Computed values

| Crystal | Space group | Case | Theory | Result | measured |
|---|---|---|---|---|---|
| CrB-type SrGe | - | - | r²SCAN | density 4.62 g/cm³; energy above competing phases -47 meV/atom; cohesive energy 3.56 eV/atom; states at Fermi level 0.26 per eV per atom | - |
| ZnGaSnAs3 (001) surface | Imm2 | - | r2SCAN+rVV10 | surface energy 0.80 J/m2 | - |
| BaNiGeO | P4/nmm | - | r2SCAN+rVV10 | volume 17.6 Å³/atom | - |
| Zn2InGaAl2Sn2N8 | Pc | - | r2SCAN+rVV10 | net moment 0.00 μB/atom | - |
| CuAl2Si4O12 | C2 | - | r2SCAN+U+rVV10 | calculated band gap 2.38 eV | - |
| YCuTe2 (0001) surface | P-3m1 | - | r2SCAN+rVV10 | ionization energy 5.73 eV | - |
| Co3Al4 (01-15) surface | R-3m | - | r²SCAN | work function 4.43 eV | - |
| Cu5Si | P-62m | - | r²SCAN | net moment 0.00 μB/atom | - |
| NbAlSb | P4/nmm | - | r2SCAN+rVV10 | bulk modulus 123 GPa | - |
| Hf6Ta3Sn4C6 | P63/mmc | - | r²SCAN | bulk modulus 162 GPa | - |
| FeAl2O4 | I41/amd | - | r2SCAN+U | bulk modulus 206 GPa | FeAl2O4 (hercinite, Fd-3m): bulk modulus = 210.3 GPa (adiabatic) |
| BaNbCN | P4/nmm | - | r²SCAN | density 5.84 g/cm³; energy above competing phases 284 meV/atom; cohesive energy 5.80 eV/atom; states at Fermi level 0.13 per eV per atom | - |
| NiSeS (110) surface | Imma | nonmagnetic calculation | r²SCAN | surface energy 0.44 J/m2 | - |
| BeGeAs2 | I-42d | (100) surface | r²SCAN | surface energy 0.98 J/m2 | - |
| NaTaTe2 (10-13) surface | P63/mmc | - | r²SCAN | surface energy 0.36 J/m2 | - |
| LaCu16Be7AlGe7Se32 | P-42m | - | HSE06 | net moment 0.00 μB/atom | - |
| Na3Al2V3O12 | Ia-3d | - | PBEsol | volume 11.1 Å³/atom | - |
| BaNi7Sn12 | Im-3 | - | r²SCAN | volume 21.8 Å³/atom | - |
| Sc2N | R-3m | (10-17) surface | r²SCAN | work function 3.02 eV | - |
| TiSi2O6 | Pbca | - | r²SCAN | bulk modulus 124 GPa | - |
| CoVO3 | P-1 | - | r2SCAN+U | calculated least direct gap 1.36 eV | - |
| Ti4N3 | Cmmm | - | r²SCAN | shear modulus 127 GPa; Young's modulus 324 GPa | - |
| Ba8Ru7O24 | P3m1 | - | r²SCAN | volume 13.7 Å³/atom | - |
| TlCdB5O10 (10-1) surface | P21/c | - | r²SCAN | surface energy 0.91 J/m2 | - |